First-principles data

bare TiN(100), tricarbonyl(trimethylenemethane)ruthenium adsorbed on a full inhibitor layer of isopropanol (bound by iPrOH → C3H7O* + ½ H2; 5.0 per nm²), less one molecule per cell,, 1.78 nm² cell by rev-vdW-DF2//r2SCAN+rVV10 (remark: not checked against measurements; its electronic state is in doubt) => adsorption energy for molecular (undissociated) adsorption, negative if favourable -0.47 eV
a-SiO2 slab with 4.1 surface OH per nm², trihydrido(trimethylamine)aluminium adsorbed, 1.45 nm² supercell by optB88-vdW//r2SCAN+rVV10 (remark: not checked against measurements; one patch of a glass that a learned potential made; the slab has a lower form) => adsorption energy for molecular (undissociated) adsorption, negative if favourable -1.37 eV